First-principles data

[r²SCAN] Ga₂La₂PbBaO₈ [P1̄], (001) surface: E_surf = 0.87 J m⁻²
[r²SCAN+rVV10] ordered Hg₀.₅Zn₀.₅BeTe₂ [I4̄], (110) surface: E_surf = 0.44 J m⁻²
[r²SCAN] LiGaAlSiSb [R3m], (10-11) surface: E_surf = 0.78 J m⁻²
[r²SCAN+rVV10] TlAgTe2 [I-42d], (100) surface: E_surf = 0.34 J m⁻²
[r²SCAN+rVV10] NaZnMoO₅H [Pnma], (001) surface: E_surf = 0.63 J m⁻²
[r²SCAN+rVV10] BeZn₂Se₃ [Imm2], (010) surface: E_surf = 0.57 J m⁻²
[r²SCAN+rVV10] CsGaTe2 [C2/c], (010) surface: E_surf = 0.16 J m⁻²
[r²SCAN] NbBi₃O₇ [C222₁], (110) surface (remark: perhaps lowered by a distortion): E_surf = 0.57 J m⁻²
[r²SCAN] KTlBaZn2Si2Te8 [P222], (010) surface: E_surf = 0.20 J m⁻²
[r²SCAN] half-Heusler AlLiSi, (111) surface (remark: may be polar): E_surf = 1.03 J m⁻²
[r²SCAN] SrCa6Pd3O12 [C2], (010) surface (remark: may be polar): E_surf = 1.13 J m⁻²
[r²SCAN] Cr₄C₃N [P6̄m2], (202̄1) surface, non-spin-polarized: E_surf = 3.54 J m⁻²
[r²SCAN] Ta₃N [R3̄c], (022̄1) surface: E_surf = 2.87 J m⁻²
[r²SCAN] Ti₂CdO₅ [Cmcm], (010) surface: E_surf = 0.93 J m⁻²
[r²SCAN] Hf₂YN₃ [I4/mmm], (110) surface: E_surf = 1.34 J m⁻²
[r²SCAN] SnIn₂Cd [P4/mmm], (221) surface: E_surf = 0.35 J m⁻²